Calculated properties

At the PET-OMat-S (machine-learned potential) level, Ni2In-type strontium difluoride shows a total energy relative to the CaF₂-type structure of 167.5 meV per atom.
According to LDA, cubic barium difluoride (started as C2/m) (remark: doubtful: it includes the strain energy of another functional's geometry) has a total energy relative to the CaF₂-type structure of -0.08 meV per atom.
According to LDA, α-lead difluoride has a total energy relative to the CaF₂-type structure of 1.120 meV per atom.